HSE06 predicts that O(i) in cubic Y2C3O9 (space group I2_13, No. 199) has an ε(−/2−) − Ev of 4.08 eV and an Ec − ε(−/2−) of 3.65 eV.
DD-RSH-CAM predicts that V(Ba) in trigonal Ba2BO3Br (space group P-3m1, No. 164) (Wyckoff 2d, x = 1/3, y = 2/3, z = 0.07) has an ε(0/−) − Ev of 1.59 eV.
r²SCAN with HSE06 band edges gives N on O's site in BaLa2O4 (space group Fd-3m) an ε(0/−) − Ev of 2.21 eV and an Ec − ε(0/−) of 2.63 eV.
r²SCAN with HSE06 band edges predicts that interstitial Al in Y3AlO6 (space group Cmc21) (remark: further charges may be stable) has an ε(3+/+) − Ev of 4.07 eV, an Ec − ε(3+/+) of 2.00 eV, an ε(+/0) − Ev of 5.25 eV, an Ec − ε(+/0) of 0.83 eV, an ε(0/−) − Ev of 5.40 eV and an Ec − ε(0/−) of 0.68 eV.
HSE06 gives Sn vacancy in In4Sn3O12 (space group P1) (site 1a at 0.26 0.08 0.54) an ε(4+/2+) − Ev of 0.77 eV and an Ec − ε(4+/2+) of 1.98 eV.
HSE06 gives Al on Ge's site next to Ga on Ge's site in diamond-cubic Ge (space group Fd-3m) an ε(0/−) − Ev of 0.04 eV, an Ec − ε(0/−) of 0.71 eV, an ε(−/2−) − Ev of 0.24 eV and an Ec − ε(−/2−) of 0.51 eV.
DD-RSH-CAM gives S(F) in PbFCl-type YSF an ε(+/−) − Ev of 1.30 eV and an Ec − ε(+/−) of 1.47 eV.
HSE06 gives Nb(Sn) in rhombohedral SnS2 (space group R-3m, No. 166) (Wyckoff site 6c, atomic coordinates 0, 0, 0.44) an ε(0/−) − Ev of 1.91 eV and an Ec − ε(0/−) of 0.36 eV.
r²SCAN with HSE06 band edges predicts that Ba(i) in rock salt BaO (space group Fm-3m, No. 225) (remark: further charges may be stable) has an ε(2+/+) − Ev of 3.32 eV and an Ec − ε(2+/+) of 0.01 eV.
r²SCAN predicts that N(O)–Ca(Zr) in monoclinic ZrO2 (remark: Ca_Zr–N_O(+5) may not be converged) has an ε(5+/3+) − Ev of -0.31 eV.
HSE06 predicts that F(Te) in monoclinic GaInCu2Te2Se2 (space group C2, No. 5) has an ε(+/−) − Ev of 0.44 eV and an Ec − ε(+/−) of 0.53 eV.
HSE06 predicts that V(S) in tetradymite (Bi2Te2S) (remark: further charges may be stable) has an ε(2+/0) − Ev of 0.73 eV and an Ec − ε(2+/0) of 0.05 eV.